Calculated properties

## trigonal SnSi5C6 (space group No. 156)
PBE results
a-axis lattice constant: 3.178 Å
unit cell dimension c: 15.67 Å

## TiMoS4 (space group P-6m2), Sc substituting for Ti, 1 in 4
r2SCAN+D3(BJ) results
a-axis lattice constant: 3.279 Å
unit cell dimension c: 11.90 Å
mean dopant–neighbour distance over the 6 closest atoms: 2.496 Å
ΔV/V (per-atom volumes): 0.234 %